Computed values

Fm-3m ThO2(110) on F-43m SiGe(110) was studied in r²SCAN+rVV10, where its work of separation (WoS) equals 1.73 J/m2, its shortest nearest-neighbor distance across the interface equals 1.73 Å and its interfacial dipole shift equals -3.76 eV.
Within r²SCAN+rVV10, Mg₂SiO₄(100) (olivine structure) with a Pt(001) overlayer is found to have an interfacial separation of 2.08 Å.